We ran harmonic transition-state theory on RPBE//rev-vdW-DF2 on the reaction CH2CHCH2* → CH2CHCH* + H* on Al/Cu-terminated θ-CuAl2(101) (remark: the surface itself rearranges) and found that its lg(k_fwd/s⁻¹) at 200 °C is 0.1, its lg(k_fwd/s⁻¹) at 300 °C is 2.3 and its lg(k_fwd/s⁻¹) at 400 °C is 3.9. When the reaction Ir(MeCp)(cod)* → Ir(cyclo[CCH2CH2CHCHCH2CH2CH])(MeCp)* + H* on Ir(211) precovered with 7.7 NH per nm² (1.82 nm² cell, cod: 1,5-cyclooctadiene) is calculated with harmonic transition-state theory on optB88-vdW//rev-vdW-DF2 (remark: the same calculation in rev-vdW-DF2 missed its lab check on clean surfaces' barriers; DFT didn't follow the whole path; may be too fast, as any rise to the separated fragments isn't counted), the lg(k_fwd/s⁻¹) at 200 °C is -3.7, the lg(k_fwd/s⁻¹) at 300 °C is -1.5 and the lg(k_fwd/s⁻¹) at 400 °C is 0.0. We ran harmonic transition-state theory on optB88-vdW//rev-vdW-DF2 on the reaction CH3CHCH* → CH3CCH* + H* on Si-terminated Mo5Si3(110) (remark: the same calculation in rev-vdW-DF2 missed its lab check on barriers) and found that its lg(k_fwd/s⁻¹) at 200 °C is 6.4, its lg(k_fwd/s⁻¹) at 300 °C is 7.5, its lg(k_fwd/s⁻¹) at 400 °C is 8.3 and its lg(k_rev/s⁻¹) at 300 °C, site-normalised, unit coverages is 3.7. We ran harmonic transition-state theory on r²SCAN+rVV10//rev-vdW-DF2 on the reaction Rh(acac)(cod)* → Rh(cyclo[CCH2CH2CHCHCH2CH2CH])(acac)* + H* on Rh(211) precovered with 11.2 H per nm² (1.78 nm² cell, acac: acetylacetonate, cod: 1,5-cyclooctadiene) (remark: the same calculation in rev-vdW-DF2 missed its lab check on clean surfaces' barriers; the slab's lower magnetic state isn't used; may be too fast, as any rise to the separated fragments isn't counted) and found that its lg(k_fwd/s⁻¹) at 200 °C is 10.7, its lg(k_fwd/s⁻¹) at 300 °C is 11.2, its lg(k_fwd/s⁻¹) at 400 °C is 11.5 and its log10(sr) at 300 °C, with sr the reactive sticking coefficient without blocking by the layer is 0.0. We ran harmonic transition-state theory on RPBE//rev-vdW-DF2 on AlCl3* → AlCl2* + Cl* on Al/Ni-terminated NiAl(110) with 1.2 iPr-dad per nm² (1.64 nm² cell, iPr-dad: 1,4-diisopropyl-1,4-diazabutadiene) (remark: may be too fast, as any rise to the separated fragments isn't counted) and found that its lg(k_fwd/s⁻¹) at 200 °C is 9.7, its lg(k_fwd/s⁻¹) at 300 °C is 10.3, its lg(k_fwd/s⁻¹) at 400 °C is 10.7 and its log10(sr) at 300 °C, with sr the reactive sticking coefficient without blocking by the layer is -1.2. We ran harmonic transition-state theory on RPBE//rev-vdW-DF2 on the SiF3CH3* fragmentation step giving CH3* + SiF3* on a Ti5Si3(0001) slab with an Si/Ti mixed termination (remark: the program warned about an electronic state) and found that its lg(k_fwd/s⁻¹) at 200 °C is 2.7, its lg(k_fwd/s⁻¹) at 300 °C is 4.5, its lg(k_fwd/s⁻¹) at 400 °C is 5.7, its lg(k_rev/s⁻¹) at 300 °C, site-normalised, unit coverages is -2.4 and its log10 of the reactive sticking probability at 300 °C is -9.5. We ran harmonic transition-state theory on r²SCAN+rVV10//rev-vdW-DF2 on MoF6* → MoF5* + F* on Cl-precovered, Si-terminated tetragonal MoSi2(112) (6.5 Cl/nm²) (1.24 nm² of surface per periodic cell) (remark: the same calculation in rev-vdW-DF2 missed its lab check on clean surfaces' barriers; the surface itself rearranges; the layer rearranges into a higher form than its reference, and a lower one may exist; may include a further rebuilding of the surface; may be too fast, as any rise to the separated fragments isn't counted) and found that its lg(k_fwd/s⁻¹) at 200 °C is 10.0, its lg(k_fwd/s⁻¹) at 300 °C is 10.4 and its lg(k_fwd/s⁻¹) at 400 °C is 10.7. We ran harmonic transition-state theory on r²SCAN+rVV10//rev-vdW-DF2 on the elementary step MoO2F2* → MoO2F* + F* on O-covered Mo(110) with 10.7 preadsorbed O atoms per nm² (1.12 nm² of surface per periodic cell) (remark: the same calculation in rev-vdW-DF2 missed its lab check on clean surfaces' barriers; the layer rearranges into a higher form than its reference, and a lower one may exist; the layer has a lower arrangement that the search missed) and found that its lg(k_fwd/s⁻¹) at 200 °C is 11.0, its lg(k_fwd/s⁻¹) at 300 °C is 11.3 and its lg(k_fwd/s⁻¹) at 400 °C is 11.5. We ran harmonic transition-state theory on rev-vdW-DF2 on Ta(CH3OH)(CH3O)4(NH2)* → Ta(CH3O)4(NH2)* + CH3OH* on the N-terminated ε-TaN(10-11) surface (remark: this method missed its lab check on barriers) and found that its lg(k_fwd/s⁻¹) at 200 °C is 9.3, its lg(k_fwd/s⁻¹) at 300 °C is 9.7 and its lg(k_fwd/s⁻¹) at 400 °C is 10.1. We ran harmonic transition-state theory on optB88-vdW//rev-vdW-DF2 on the reaction Hf(CH3O)(MeCp)2(CH3)* → Hf(CH3O)(MeCp)2(CH2)* + H* on Hf/N-terminated HfN(100) (remark: the same calculation in rev-vdW-DF2 missed its lab check on barriers) and found that its lg(k_fwd/s⁻¹) at 200 °C is 2.8, its lg(k_fwd/s⁻¹) at 300 °C is 4.6, its lg(k_fwd/s⁻¹) at 400 °C is 5.8, its lg(k_rev/s⁻¹) at 300 °C, site-normalised, unit coverages is 4.7 and its log10 of the reactive sticking probability at 300 °C is 0.0. We ran harmonic transition-state theory on r²SCAN+rVV10//rev-vdW-DF2 on the reaction Ti(N(CH3)2)3(Cp)* → Ti(CH3NCH2)(N(CH3)2)2(Cp)* + H* on Si-terminated C54-TiSi2(111) precovered with 8.8 Cl per nm² (1.82 nm² of surface per periodic cell) (remark: the same calculation in rev-vdW-DF2 missed its lab check on clean surfaces' barriers; the surface itself rearranges; the layer rearranges into a lower form than its reference; an adsorbed state may be short-lived; counts from the reactant's rearranged layer; may include a further rebuilding of the surface; only an estimate, as no saddle converged; may be too fast, as any rise to the separated fragments isn't counted) and found that its lg(k_fwd/s⁻¹) at 200 °C is 9.7, its lg(k_fwd/s⁻¹) at 300 °C is 10.0 and its lg(k_fwd/s⁻¹) at 400 °C is 10.3. We ran harmonic transition-state theory on optB88-vdW//rev-vdW-DF2 on the surface reaction SiH4* → SiH3* + H* on silicon-terminated CoSi2(111) precovered with 6.3 CH2CHCH2/nm² (1.12 nm² of surface per periodic cell) (remark: the same calculation in rev-vdW-DF2 missed its lab check on clean surfaces' barriers; the surface itself rearranges; the barrier may be too high, as the path starts above the reactants' lowest state; the layer rearranges into a higher form than its reference, and a lower one may exist; the search may have missed a lower arrangement of the layer; the barrier may be too low, as DFT didn't follow the whole path) and found that its lg(k_fwd/s⁻¹) at 200 °C is -12.6, its lg(k_fwd/s⁻¹) at 300 °C is -8.5 and its lg(k_fwd/s⁻¹) at 400 °C is -5.6. When the reaction HCOOH* → COOH* + H* on Ru(10-15) precovered with 2.4 Me-amd per nm² (1.69 nm² cell, Me-amd: N,N'-dimethylacetamidinate) is calculated with harmonic transition-state theory on r²SCAN+rVV10//rev-vdW-DF2 (remark: the same calculation in rev-vdW-DF2 missed its lab check on clean surfaces' barriers; no saddle, as the path falls straight to the products), the lg(k_fwd/s⁻¹) at 200 °C is 12.8, the lg(k_fwd/s⁻¹) at 300 °C is 12.6, the lg(k_fwd/s⁻¹) at 400 °C is 12.5 and the lg(k_rev/s⁻¹) at 300 °C, site-normalised, unit coverages is 2.1. When the reaction Ni(CH2CHCH2)(Cp)* → Ni(cyclo[CCHCHCHCH])(CH2CHCH2)* + H* on Ni-terminated δ-Ni2Si(100) (axes b < a < c) precovered with 3.8 Cl per nm² (1.05 nm² of surface per periodic cell) is calculated with harmonic transition-state theory on optB88-vdW//rev-vdW-DF2 (remark: the same calculation in rev-vdW-DF2 missed its lab check on clean surfaces' barriers; the layer rearranges into a higher form than its reference, and a lower one may exist; may be too fast, as any rise to the separated fragments isn't counted), the lg(k_fwd/s⁻¹) at 200 °C is 0.1, the lg(k_fwd/s⁻¹) at 300 °C is 2.4, the lg(k_fwd/s⁻¹) at 400 °C is 4.0 and the log10(sr) at 300 °C, with sr the reactive sticking coefficient without blocking by the layer is 0.0. When the elementary step CCHCHCHO* + * → CCHCHCO* + H* on Pt(111) is calculated with harmonic transition-state theory on r²SCAN+rVV10//rev-vdW-DF2 (remark: the same calculation in rev-vdW-DF2 missed its lab check on barriers), the lg(k_fwd/s⁻¹) at 200 °C is 9.2, the lg(k_fwd/s⁻¹) at 300 °C is 9.9, the lg(k_fwd/s⁻¹) at 400 °C is 10.4 and the lg(k_rev/s⁻¹) at 300 °C, site-normalised, unit coverages is 4.5. When cleavage of AlH3Cl* into AlH3* + Cl* on a D0₂₃ ZrAl3(110) slab terminated by Al is calculated with harmonic transition-state theory on optB88-vdW//rev-vdW-DF2 (remark: the same calculation in rev-vdW-DF2 missed its lab check on barriers), the lg(k_fwd/s⁻¹) at 200 °C is 11.4, the lg(k_fwd/s⁻¹) at 300 °C is 11.6, the lg(k_fwd/s⁻¹) at 400 °C is 11.8 and the lg(k_rev/s⁻¹) at 300 °C, site-normalised, unit coverages is 8.3.